Ge2Si (space group P-3m1), neutral point defect Li_i, 24-atom cell; r2SCAN+rVV10; calculated largest energy gap near the Fermi level 0.586 eV; calculated E_LUMO − E_HOMO 0.000 eV
As2CaO8Sn (space group C2/m); HISS; calculated largest energy gap near the Fermi level 5.400 eV; calculated E_LUMO − E_HOMO 5.400 eV
wadsleyite (Mg2O4Si); DD-r2SCANH; calculated largest energy gap near the Fermi level 8.812 eV; calculated E_LUMO − E_HOMO 8.812 eV; vs experimental value: Mg2O4Si (forsterite, Pnma): band gap = 8.7 eV (300 K, normal-incidence specular reflectance)
AlB2P3 (space group P63mc), point defect Ga_B (site 2 of 2), 1 in 16; HSE06; calculated largest energy gap near the Fermi level 0.915 eV; calculated E_LUMO − E_HOMO 0.915 eV